DFT results

- Ti2PtSiGe (space group Pmc2_1): PBEsol volume per atom 15.0 Å^3/atom
- Mo2W2PdPt7 (space group Pmm2): LDA (remark: doubtful: it includes the strain energy of another functional's geometry) enthalpy of mixing ΔH_mix from the Pmmn end members MoWPt4 and MoWPd4 -4.908 meV atom⁻¹
- MgNiO3 (space group R-3), V_Ni⁰, supercell of 40 atoms: PBEsol+SOC net spin magnetisation per cell 3.998 Bohr magnetons, highest spin magnetic moment among all atomic sites 0.515 Bohr magnetons, largest single-atom μ_orb (magnitude) 0.009 Bohr magnetons
- Ti2Pd2InBi (space group I-42d): PBEsol volume per atom 19.9 Å^3/atom